DFT results

| formula | symmetry | system | theory | remark | result |
|---|---|---|---|---|---|
| Cu4AgAl5 | #123 | uniaxially strained by +1.2% along [110] | HSE06 | - | atomic volume 14.1 Å³ per atom |
| Na4WO5 | #79 | - | r²SCAN | - | atomic volume 12.4 Å³ per atom |
| Fe5SnAl4 | #123 | in the unit cell of Fe5GaAl4 | PBEsol+DMFT | - | largest local d moment surviving at long times in the paramagnet 0.556 μ_B; max. instantaneous d moment 1.710 μ_B; mass enhancement factor 1.629 |
| BaAuSn | #187 | - | r²SCAN | doubtful: it includes the strain energy of another functional's geometry | formation enthalpy -0.76 eV atom⁻¹ |
| Y3Sc3Ga2N8 | #160 | - | r²SCAN | - | formation enthalpy -1.52 eV atom⁻¹ |
| TaSn3S7Te | #156 | - | HSE06+D3(BJ) | doubtful: it includes the strain energy of another functional's geometry | formation enthalpy -0.43 eV atom⁻¹ |
| YFe2GeP | #107 | uniaxially strained by +2.4% along [110] | MACE-MPA-0 (machine-learned potential) | - | atomic volume 14.9 Å³ per atom |
| AlYMg2 | Fm-3m | - | PBEsol | - | lowest zone-center optical phonon frequency (negative if imaginary) 162.8 cm⁻¹ |
| Al4AsSb3 | #160 | - | PBEsol | - | isotropic aggregate VS 2.719 km s⁻¹; Debye temperature derived from elastic moduli 297.9 K |
| YCrRh6 | #123 | - | PBEsol+DMFT | - | largest local d moment surviving at long times in the paramagnet 0.840 μ_B; max. instantaneous d moment 2.314 μ_B; mass enhancement factor 1.324 |
| Au2SiSe3 | #36 | - | PET-OMAD-S (machine-learned potential) | - | lowest zone-center optical phonon frequency (negative if imaginary) 31.88 cm⁻¹ |
| AgTlO2 | R-3m | +3.6% biaxial strain in the (11-20) plane | SCAN | - | density of states within about 0.2 eV of the Fermi energy 0.197 states/eV per atom; average band velocity magnitude at EF 2.319 10⁵ m/s |